Calculated properties

| crystal | system | method | remark | result |
|---|---|---|---|---|
| methylated a-SiO2 (SiOCH model) with 2.8 Si-CH3 and 1.4 OH per nm² | reaction O-H* + Ru(EtCp)2 → O-Ru(EtCp)* + EtCpH (Ru(EtCp)2 = bis(ethylcyclopentadienyl)ruthenium) at a full inhibitor layer of butyltrihydroxysilane (bound by Si(nBu)(OH)3 → SiC4H11O3* + H*; 2.8 per nm²), less one molecule per cell,, A = 1.45 nm² per cell | r²SCAN+rVV10 | not checked against measurements; one patch of a glass that a learned potential made; the slab may have a lower form | E_TS relative to the separated reactants 1.85 eV; E_a from the adsorbed state 2.75 eV; transition-state energy difference between the inhibited and uninhibited surfaces (inhibited − uninhibited, each at its best site) 0.67 eV; ΔE_rxn (separated reactants → adsorbed products) 0.98 eV; E(separated products) − E(separated reactants) 2.06 eV |
| clean W(110) surface | reaction C3H9Si* + H2O → C3H10Si + OH* at a full inhibitor layer of chlorotrimethylsilane (bound by SiMe3Cl → SiC3H9* + Cl*; 2.0 per nm²), A = 1.48 nm² per cell | rev-vdW-DF2//r²SCAN+rVV10 | r2SCAN+rVV10 missed its lab check on layers' densities and losses; the products lie above the transition state | E_TS relative to the separated reactants -0.13 eV |